First-principles data

amorphous SiO2 with 4.1 OH per nm², C atom (in a molecule with no bond to the surface; bonded to 3 H and C) of intact adsorbed butanal, coverage 0.69 per nm² | r2SCAN ΔSCF on r2SCAN+rVV10 geometries (remark: not checked against measurements; one small patch, and a learned potential made the glass; the surface is metastable, as it has a lower form; at best metastable, as a reacted form is lower) | core-level C 1s binding-energy shift (relative to C bonded to 3 H and C in gaseous butanal): -0.86 eV | initial-state part of the C 1s shift (relative to C bonded to 3 H and C in gaseous butanal): 0.01 eV | final-state (screening) part of the C 1s shift (relative to C bonded to 3 H and C in gaseous butanal): -0.87 eV